DFT results

Compound	Method	Remark	Result
MgZnO (25% Mg)–ZnO heterointerface, pseudomorphic on ZnO(10−10)	HSE06 + spin-orbit coupling	this method failed a lab check: barrier for holes	valence-band offset (first layer minus the second layer) -0.232 eV
PbTiO3–LaAl0.5Ga0.5O3 heterointerface, pseudomorphic on K0.5Ag0.5Ta0.75Sb0.25O3(001)	a dielectric-dependent hybrid + spin-orbit coupling	-	valence-band offset (first layer minus the second layer) 1.09 eV; calculated energy gap of the first layer 2.44 eV; calculated energy gap of the second layer 5.49 eV
InGaN (12.5% In)–AlGaN (68.75% Al) heterointerface, pseudomorphic on GaN(0001)	HSE06 + spin-orbit coupling	this method failed a lab check: barrier for holes	valence-band offset (first layer minus the second layer) 0.530 eV
β-Ga2O3–β-AlGaO3 heterointerface, pseudomorphic on β-Ga2O3(010)	a dielectric-dependent hybrid + spin-orbit coupling	this method failed a lab check: barrier for holes	valence-band offset (first layer minus the second layer) 0.0169 eV
CdSSe (37.5% Se)–AlGaSb (12.5% Al) heterointerface, pseudomorphic on InAs(110)	HSE06 + spin-orbit coupling	-	valence-band offset (first layer minus the second layer) -1.72 eV; calculated energy gap of the first layer 1.60 eV; calculated energy gap of the second layer 0.741 eV
Cd0.25Mg0.75Se0.6875Te0.3125–In0.1875Al0.8125As0.375Sb0.625 heterointerface, pseudomorphic on GaSb(110)	HSE06 + spin-orbit coupling	-	valence-band offset (first layer minus the second layer) -1.30 eV; calculated energy gap of the first layer 2.38 eV; calculated energy gap of the second layer 1.45 eV
LaScO3–KTaO3 heterointerface, pseudomorphic on LaScO3(001)	a dielectric-dependent hybrid + spin-orbit coupling	-	valence-band offset (first layer minus the second layer) -0.0623 eV; calculated energy gap of the first layer 6.17 eV; calculated energy gap of the second layer 3.65 eV
Ge/Cd0.625Mg0.375S on Ge(110)	HSE06 + spin-orbit coupling	-	valence-band offset (first layer minus the second layer) 2.26 eV; calculated energy gap of the first layer 0.716 eV; calculated energy gap of the second layer 2.81 eV
ZnO–CdZnO (6.25% Cd) heterointerface, pseudomorphic on Mg0.3125Zn0.6875O(0001)	HSE06 + spin-orbit coupling	this method failed a lab check: barrier for holes	valence-band offset (first layer minus the second layer) -0.0386 eV
Ba0.5Ca0.5HfO3–KTaO3 heterointerface, pseudomorphic on BaTiO3(001)	a dielectric-dependent hybrid + spin-orbit coupling	-	valence-band offset (first layer minus the second layer) -0.178 eV; calculated energy gap of the first layer 5.93 eV; calculated energy gap of the second layer 3.77 eV
AlGaN (37.5% Al)–AlN heterointerface, pseudomorphic on GaN(0001)	HSE06 + spin-orbit coupling	this method failed a lab check: barrier for holes	valence-band offset (first layer minus the second layer) 0.259 eV
AlGaN (87.5% Al)–AlGaN (43.75% Al) heterointerface, pseudomorphic on AlN(10−10)	HSE06 + spin-orbit coupling	this method failed a lab check: barrier for holes	valence-band offset (first layer minus the second layer) -0.410 eV